DFT results

compound; symmetry; system; theory; work function [eV]
Ni2Pd3; I4/mmm, #139; (107) slab; DFT-r2SCAN; 4.9
LiVCoGe; F-43m; (100) surface; DFT-r2SCAN; 3.9
CoGaMn2; P4_2/mnm, #136; (221) slab; DFT-r2SCAN; 4.5
RuSi4Zr4; C2/m, #12; (20-1) slab; DFT-r2SCAN; 4.1
Cu2Mn4NPt2; P4/mmm, #123; (111) slab; DFT-r2SCAN; 4.0
CoCrLaSi2; P4/nmm, #129; (103) slab; DFT-PBEsol; 3.7
AlFeTi; Cmcm, #63; (010) slab; DFT-PBEsol; 4.3
LuCoC; P21/c; (110) surface, no spin; DFT-PBEsol; 3.0
LaCo4B4; P42/n; (110) surface, no spin; DFT-r2SCAN; 2.1
Co2Rh; I4/mmm, #139; (116) slab; DFT-r2SCAN; 4.6
full-Heusler MnRh2Si; -; (110) slab; DFT-r2SCAN; 4.7
Ni3Pd4; I4/mmm, #139; (105) slab; DFT-r2SCAN; 4.7
PbPd8; I4/mmm, #139; (211) slab; DFT-r2SCAN; 4.6
Mn3FeB2; Fmm2; (110) surface; DFT-r2SCAN; 4.0
Co3MnV2; P-3m1, #164; (10-12) slab; r²SCAN+rVV10; 4.7
cubic perovskite BaMoO3; Pm-3m, #221; (110) slab; DFT-r2SCAN; 3.7